{"compound": "GaCl", "space_group": "Fm-3m", "method": "r²SCAN+U+rVV10", "volume [Å³ per atom]": 26.7}
{"compound": "monoclinic CoS2O7", "space_group": "C2", "method": "r²SCAN+U", "formation energy [eV per atom]": -1.45}
{"compound": "orthorhombic ScYSe3", "space_group": "Fdd2", "method": "r²SCAN+rVV10", "calculated band gap [eV]": 1.28}
{"compound": "tetragonal Tc2SrO8", "space_group": "I-4", "method": "DFT (PBE)", "density [g/cm³]": 3.59, "energy above competing phases [meV/atom]": -247, "cohesive energy [eV/atom]": 5.53}
{"compound": "Pb7Mn2O11", "space_group": "R3", "method": "r²SCAN+U", "formation energy [eV per atom]": -1.22}
{"compound": "HfTiSi", "space_group": "P-62m", "method": "DFT (PBE)", "net magnetic moment [μB per atom]": 0.00}
{"compound": "rhombohedral Mg3Na2K3H12", "space_group": "R-3m", "method": "r2SCAN meta-GGA", "calculated band gap [eV]": 0.00}
{"compound": "Zr2Nb5C2", "space_group": "P4/nmm", "method": "r2SCAN meta-GGA", "formation energy [eV per atom]": -0.43}